First-principles data

formula; symmetry; system; functional; remark; result
bare W(110) surface; -; "C atom (in C5MoO5; bonded to O and Mo; one of 3 alike) of the adsorbed product of the step Mo(CO)6 → Mo(CO)5* + CO*, surface coverage 0.88 nm⁻²"; RPBE ΔSCF on r2SCAN+rVV10 geometries; "its lab check passed, but had no case like this; the product may have lower forms"; binding energy E_b of the carbon 1s level with respect to the Fermi energy after calibration to one experimental line 285.69 eV
Si; #227; intrinsic stacking fault (ISF) on (111), ε_xx = ε_yy = −2% with x and y in the plane, one per 44 Å in a periodic cell; r2SCAN; not checked against measurements; theoretical energy gap E_g of the pristine crystal (no fault) 0.583 eV
InGaZnO4 (amorphous, 6.9 surface OH per nm²); -; Ga atom (bonded to 3 C, and to O of the surface) of intact adsorbed GaMe3, surface coverage 0.86 nm⁻²; PBEsol ΔSCF on r2SCAN+rVV10 geometries; "its lab check passed, but had no case like this; one small patch, and a learned potential made the glass; the surface is metastable, as it has a lower form; at best metastable, as a reacted form is lower"; gallium 2p3/2 core-electron binding energy shift (ΔCEBE) from the same level in the substrate -0.57 eV
monoclinic HfO2(-111) ALD starting surface with 2.3 terminal hydroxyls and 2.3 bridging hydroxyls (OH) per nm²; -; reaction OH* + CF3COOH → O2CCF3* + H2O (surface group's replacement), slab model with a 1.31 nm² lateral cell; RPBE//r2SCAN+rVV10; "not checked against measurements; a more strongly bound state lies off this path"; reactant adsorption energy (negative if bound) 0.15 eV